Crystal & Theory & Remark & Transition-state energy relative to the separately adsorbed reactants [eV] \\
\hline
H$_{2}$(ads) + F(ads) → HF(ads) + H(ads) on Al/Ru-terminated RuAl(110) & RPBE//rev-vdW-DF2 & DFT didn't follow the whole path; the saddle is mainly another motion than the bond's breaking & 0.77 \\
reaction WH2Cp2* + H* → WH2(Cp)* + CpH* on W(110) & RPBE//rev-vdW-DF2 & an adsorbate's ring lies on the surface, and has nearly left its metal; the saddle is only one stage's, and another may be higher; the barrier may be far too high, as the path may not begin at the reactant's lowest pose; DFT didn't follow the whole path & 1.19 \\